cubic perovskite BaNbO3 (space group No. 221)
functional: PBEsol
density of states within about 0.4 eV of the Fermi level: 0.246 states/eV per atom

Ba2Au2GaSn (space group Pmc21), 1 + 1 superlattice
functional: r2SCAN
mean distance from Ga to its 4 nearest neighbours: 2.890 Å

Zr4CoRh (space group No. 129), 2 + 2 superlattice
functional: MACE-MPA-0 (machine-learned potential)
shear modulus (Hill average): 44.14 GPa
Young's modulus (Hill average): 120.0 GPa
Poisson's ratio (Hill average): 0.360
longitudinal speed of sound in a polycrystal: 5.131 km/s
transverse speed of sound in a polycrystal: 2.402 km/s
elastic Debye temperature: 301.4 K

Mo4Ir2PtAg (space group No. 25)
functional: rSCAN
density of states within about 0.4 eV of the Fermi level: 0.579 states/eV per atom